formula & method & min. Mo-Mo interatomic distance, d_min [Å] \\
\hline
Σ25 (710)[001] symmetric tilt grain boundary in bcc Mo & r2SCAN & 2.56 \\